Simulation summary

Compound, Case, Method, Remark, Result
gaseous PHCl2, name: dichlorophosphine, CCSD(T)//ωB97X-D3(BJ), not checked against measurements, adiabatic ionisation potential (AIP) 9.66 eV; electron affinity E(optimized neutral) − E(optimized anion) 1.28 eV; anion vertical electron detachment energy (VEDE) 3.75 eV
gaseous CoOF2, name: difluorooxocobalt, CCSD(T)//ωB97X-D3(BJ), not checked against measurements; a large triples correction; lacks the spin-orbit correction, adiabatic ionisation potential (AIP) 12.28 eV